DFT results

- low-density a-InGaZnO4 (ρ = 5.53 g/cm³), O atom (bonded to 1 In, 1 Ga and 2 Zn; 2.95 Å from the defect) at an O vacancy holding two H (charge +2; as one H on metal and a hydroxyl; the missing O was bonded to 4 In; nearest metals In at 2.3 Å, In at 2.3 Å, In at 2.3 Å, In at 2.6 Å and Ga at 3.6 Å): r2SCAN (remark: not checked against measurements; a learned potential made the glass; without the cell's charged background, about 0.2 eV higher per unit of positive charge; with the core hole its sign may differ) O 1s binding energy shift in the initial-state approximation, relative to the O mean in the pristine film 0.32 eV, change in the atom's initial-state O 1s binding energy on introducing the defect 0.21 eV